Computed values

We ran DFT-PBEsol on Cr at the Si position in thortveitite (Sc$_{2}$Si$_{2}$O$_{7}$) (on 1 of 8 sublattice sites) and found that its M$_{tot}$ per cell is 2 μB.
We ran PBEsol+D3(BJ) on N at the O position in TeOF$_{2}$ (Pca2$_{1}$) (25% N substitution) and found that its M$_{tot}$ per cell is 1 μB and its maximum local spin moment is 0.300 μB.
When a neutral Ti vacancy in TiMnO$_{4}$ (P2/c) (periodic cell with 24 atoms) is calculated with BEEF-vdW (remark: not the ground state), the M$_{tot}$ per cell is 7.999 μB and the maximum local spin moment is 2.356 μB.
When a neutral Mg vacancy (site 3 of 4) in ordered Mg$_{0.8}$Cd$_{0.2}$Te (Cm) (periodic cell with 30 atoms) is calculated with DFT (r2SCAN), the M$_{tot}$ per cell is 1.994 μB and the maximum local spin moment is 0.270 μB.